DFT results

compound & symmetry & case & theory & remark & result & expt. \\
\hline
hexagonal Ni₅Si₃ & P6₃/mcm, hexagonal & vanadium-on-Ni substitution (8-fold site), 1 of 20 replaced & r²SCAN+rVV10 & - & near-Fermi-level density of states (DOS, window half-width ≈ 0.4 eV) 0.366 states/eV per atom & - \\
monoclinic Co₃Ni₄Al₇ & Pm, monoclinic & neutral V_Al defect (site 1 of 7), 28 atoms per supercell & DFT-HSE06 & - & near-Fermi-level density of states (DOS, window half-width ≈ 0.4 eV) 0.334 states/eV per atom & - \\
rhombohedral Y₈BTe₄S₃ & R-3m, rhombohedral & C_S defect, 1 of 6 replaced & DFT-HSE06 & - & near-Fermi-level density of states (DOS, window half-width ≈ 0.4 eV) 0.275 states/eV per atom & - \\
Sn2SiGe3 & I-4m2 & - & revTPSS & - & near-Fermi-level density of states (DOS, window half-width ≈ 0.4 eV) 0.065 states/eV per atom & - \\
orthorhombic ZrMnP & Pnma, orthorhombic & Hf_Zr defect, Hf doping level: 25% & DFT-HSE06 & - & near-Fermi-level density of states (DOS, window half-width ≈ 0.4 eV) 0.361 states/eV per atom; spin polarisation near the Fermi level -1.68 %; total spin moment ms of the cell 9.296 μ_B; maximum local spin moment 3.017 μ_B & - \\
cubic Fe₁₁Si₅ & Pm-3m, cubic & Cu_Si defect (site 2 of 3), 1 of 10 replaced & r²SCAN+rVV10 & - & near-Fermi-level density of states (DOS, window half-width ≈ 0.4 eV) 0.713 states/eV per atom; maximum local spin moment 2.725 μ_B & - \\
CaY2Cu2Al7 & R-3m & - & DFT-PBEsol & - & near-Fermi-level density of states (DOS, window half-width ≈ 0.4 eV) 0.404 states/eV per atom & - \\
tetragonal TiRh₂Al & I4/mmm, tetragonal & - & mBEEF & - & near-Fermi-level density of states (DOS, window half-width ≈ 0.4 eV) 0.361 states/eV per atom & - \\
Hf4Zr3C7 & Cm & Si substituting for C (site 4 of 7), 1 in 21 & HISS & - & near-Fermi-level density of states (DOS, window half-width ≈ 0.4 eV) 0.109 states/eV per atom & - \\
Pd6Al5 & C2/m & - & DFT (LDA) & - & near-Fermi-level density of states (DOS, window half-width ≈ 0.4 eV) 0.391 states/eV per atom & - \\
V6CrFe & P4/mmm & - & WC & - & near-Fermi-level density of states (DOS, window half-width ≈ 0.4 eV) 1.065 states/eV per atom & - \\
AlB2-type ZrB2 & P6/mmm & Al substituting for B, 1 in 16 & DFT-r2SCAN & - & near-Fermi-level density of states (DOS, window half-width ≈ 0.4 eV) 0.106 states/eV per atom & - \\
Hf2Mn3Ga & R-3m & - & DFT-PBEsol & - & near-Fermi-level density of states (DOS, window half-width ≈ 0.4 eV) 1.110 states/eV per atom & - \\
rhombohedral CaPdNi₂ & R-3m, rhombohedral & neutral V_Ca defect (6-fold site), 36 atoms per supercell & DFT-r2SCAN & - & near-Fermi-level density of states (DOS, window half-width ≈ 0.4 eV) 0.722 states/eV per atom; spin polarisation near the Fermi level -52.28 %; total spin moment ms of the cell 10.26 μ_B; maximum local spin moment 0.662 μ_B & - \\
Zr3Nb5C4N4 & P1 & - & DFT-r2SCAN & - & near-Fermi-level density of states (DOS, window half-width ≈ 0.4 eV) 0.304 states/eV per atom & - \\
L12 MnPt₃ & Pm-3m, cubic & - & DFT-HSE06 & - & near-Fermi-level density of states (DOS, window half-width ≈ 0.4 eV) 0.500 states/eV per atom; spin polarisation near the Fermi level 14.63 %; maximum local spin moment 4.299 μ_B & ordered moment = 3.6 μB (Cu3Au type, for Mn, 77 K, atomically ordered) \\
cubic La₂Ir₂O₇ & Fd-3m, cubic & S_O defect (next to 4 La), 1 of 28 replaced & DFT-HSE06 & doubtful: the cell isn't fully relaxed & near-Fermi-level density of states (DOS, window half-width ≈ 0.4 eV) 0.203 states/eV per atom & - \\
PtIn2 & Fm-3m & Si substituting for In, 1 in 16 & BLYP & - & near-Fermi-level density of states (DOS, window half-width ≈ 0.4 eV) 0.420 states/eV per atom & - \\
orthorhombic Mn₂Fe₂Co₃Ni₉ & Pmm2, orthorhombic & Au_Ni defect (site 7 of 9), Au doping level: 11.1% & DFT-HSE06 & doubtful: the cell isn't fully relaxed & near-Fermi-level density of states (DOS, window half-width ≈ 0.4 eV) 0.249 states/eV per atom; spin polarisation near the Fermi level -25.15 %; total spin moment ms of the cell 26.43 μ_B; maximum local spin moment 4.057 μ_B & - \\
monoclinic TaMoCuAl₈ & Cm, monoclinic & neutral V_Al defect (next to 8 Al, 1 Mo and 3 Ta), 33 atoms per supercell & DFT-HSE06 & - & near-Fermi-level density of states (DOS, window half-width ≈ 0.4 eV) 0.236 states/eV per atom & - \\
Pt3CuAl2 & P4/mmm & - & DFT-PBEsol & - & near-Fermi-level density of states (DOS, window half-width ≈ 0.4 eV) 0.309 states/eV per atom & - \\
hexagonal SrPd₃Au₂ & P6/mmm, hexagonal & neutral Pdᵢ defect, 36 atoms per supercell & DFT-r2SCAN & - & near-Fermi-level density of states (DOS, window half-width ≈ 0.4 eV) 0.541 states/eV per atom & - \\
rhombohedral La₈P₃NS₃ & R-3m, rhombohedral & - & DFT-r2SCAN & - & near-Fermi-level density of states (DOS, window half-width ≈ 0.4 eV) 0.597 states/eV per atom & - \\
tetragonal CaCu₂P₂ & I4/mmm, tetragonal & As_P defect, 1 of 18 replaced & DFT-PBEsol & - & near-Fermi-level density of states (DOS, window half-width ≈ 0.4 eV) 0.294 states/eV per atom & - \\
ScHfSb & P4/nmm & neutral Sc interstitial, 24-atom cell & optB86b-vdW & - & near-Fermi-level density of states (DOS, window half-width ≈ 0.4 eV) 0.859 states/eV per atom & - \\
orthorhombic HfZr₅In₆ & Immm, orthorhombic & Nb_Zr defect (site 3 of 3), 1 of 15 replaced & HISS & - & near-Fermi-level density of states (DOS, window half-width ≈ 0.4 eV) 0.437 states/eV per atom & - \\
triclinic SnMoS₂Se₂ & P1, triclinic & - & DFT-r2SCAN & - & near-Fermi-level density of states (DOS, window half-width ≈ 0.4 eV) 0.342 states/eV per atom & - \\
SnGeTe₃ & - & Al_Ge defect in a sheet, 1 of 6 replaced & MS1 & doubtful: the average over energy may be far from the value at the Fermi level itself, and can even change the other way & near-Fermi-level density of states (DOS, window half-width ≈ 0.4 eV) 0.382 states/eV per atom & - \\
monoclinic ZrRuSi & Cc, monoclinic & - & vdW-DF3-opt1 & - & near-Fermi-level density of states (DOS, window half-width ≈ 0.4 eV) 0.422 states/eV per atom & - \\
W2Ir3Co3 & Amm2 & Ni substituting for Ir (site 1 of 2), 1 in 12 & DFT-r2SCAN & - & near-Fermi-level density of states (DOS, window half-width ≈ 0.4 eV) 0.544 states/eV per atom; spin polarisation near the Fermi level 8.28 %; total spin moment ms of the cell 12.22 μ_B; maximum local spin moment 1.481 μ_B & - \\
famatinite-type Cu₃SbSe₄ & - & - & HSE03 & - & near-Fermi-level density of states (DOS, window half-width ≈ 0.4 eV) 0.088 states/eV per atom & - \\
hexagonal HfTa₂AlC₂ & P6₃/mmc, hexagonal & B_C defect, 1 of 16 replaced & DFT-PBEsol & - & near-Fermi-level density of states (DOS, window half-width ≈ 0.4 eV) 0.273 states/eV per atom & - \\